Calculated properties

Ru2CoPt4Al in P4/mmm was studied in PET-OMat-S (machine-learned potential) (remark: not the ground state), where its formation enthalpy equals -0.19 eV/atom.
tetragonal Al4 Ca5 Sn1 in P4/mmm was studied in PBEsol, where its formation enthalpy equals -0.30 eV/atom.
rhombohedral O3 Sn1 Zn1 in R-3c was studied in PBEsol, where its formation enthalpy equals -1.61 eV/atom.
Within rev-vdW-DF2, rhombohedral Ag2 Cl6 Hf1 in R-3 is found to have a formation enthalpy of -1.36 eV/atom.
rhombohedral S1 Sb4 Te2 in R-3m was studied in HSE06+D3(BJ), where its formation enthalpy equals -0.14 eV/atom.
orthorhombic O7 Sn2 Sr3 in Cmcm was studied in N12 (remark: doubtful: it includes the strain energy of another functional's geometry), where its formation enthalpy equals -2.30 eV/atom.
WNb3C2N2 in P3m1 was studied in PBEsol, where its formation enthalpy equals -0.74 eV/atom.
beta-RbCuC2 was studied in PBEsol, where its formation enthalpy equals 0.38 eV/atom.
monoclinic Mn1 Pt1 S4 in C2/m was studied in r2SCAN+rVV10, where its formation enthalpy equals -0.66 eV/atom.
Ta3W2CN4 in P3m1 was studied in RPA@r2SCAN, where its formation enthalpy equals -0.77 eV/atom.
Within MACE-MPA-0 (machine-learned potential), orthorhombic Ba2 Pb4 Pd1 Pt1 in Amm2 is found to have a formation enthalpy of -0.52 eV/atom.
Within PBEsol, orthorhombic Ca1 Hg3 S1 Te3 in Amm2 is found to have a formation enthalpy of -0.35 eV/atom.